| Compound | Case | Functional | Remark | Result |
|---|---|---|---|---|
| bare NiAl(110) | surface Ni atom (bonded to 6 Al and 4 Ni, and to Si of the adsorbate; 0.1 Å below the adsorbate-free surface's top heavy atom) beside reacted trisilylamine (split into H7NSi3 (on Al and Ni) and 2 × H (on Ni)), coverage 1.08 per nm² | RPBE ΔSCF on r2SCAN+rVV10 geometries | its lab check passed, but had no case like this; other products may be lower | Ni 2p3/2 BE (vs. EF, one-point calibration to experiment) 853.26 eV; binding energy offset of the nickel 2p3/2 photoemission peak from the substrate's own peak 0.39 eV |
| clean NiSi(010) surface (indexed in Pnma with b as the shortest axis) | surface Ni atom (bonded to 4 Si, and to Cl of the adsorbate; 0.1 Å above the adsorbate-free surface's top heavy atom) beside reacted BCl3 (split into BCl2 (on Ni and Si) and Cl (on Si)), coverage 0.89 per nm² | r2SCAN ΔSCF on r2SCAN+rVV10 geometries | its lab check passed, but had no case like this; the thin slab distorts; the surface is metastable, as it has a lower form; its calibration, in a metal, may not carry over; other products may be lower | Ni 2p3/2 BE (vs. EF, one-point calibration to experiment) 852.76 eV |